| formula | space group | case | functional | phonon-limited basal-plane resistivity at 300 K [uOhm cm] | ρc (phonon-limited, 300 K) [uOhm cm] | e-ph coupling constant | electron mean free path at 300 K [nm] |
|---|---|---|---|---|---|---|---|
| GaAgPdPt | P4mm | on the lattice of PtPdAgAl | r2SCAN | 4.990 | 3.793 | 0.186 | 28.24 |